formula & case & theory & remark & isotropic ⁶⁹Ga hyperfine coupling a [MHz] & axial ⁶⁹Ga hyperfine coupling b (A∥ = a + 2b) [MHz] \\
\hline
hexagonal gallium(III) nitride & complex of gallium-site indium and gallium-site cadmium, charge 0, spin 1/2, about Cs symmetry, nucleus: Ga with 4 N at 1.93 to 1.95 Å, 1.94 Å from the atom with the most spin & HSE06 & the isotropic part lacks core polarization & -74.3 & -0.85 \\